According to r²SCAN ΔSCF on r²SCAN+rVV10 geometries, a surface Ni atom (bonded to 4 Si, and to Cl of the adsorbate; 0.1 Å above the adsorbate-free surface's top heavy atom) beside intact adsorbed BCl3 on bare (010) surface of NiSi (space group Pnma, b < a and b < c) (adsorbed at an areal density of 0.89/nm²) (remark: its lab check passed, but had no case like this; the thin slab distorts; the surface is metastable, as it has a lower form; at best metastable, as a reacted form is lower) has a Ni 2p3/2 BE shift from the substrate signal of -0.83 eV, an initial-state Ni 2p3/2 chemical shift referenced to the substrate signal of -0.81 eV and a final-state component of the Ni 2p3/2 CLS (referenced to the substrate line) of -0.02 eV.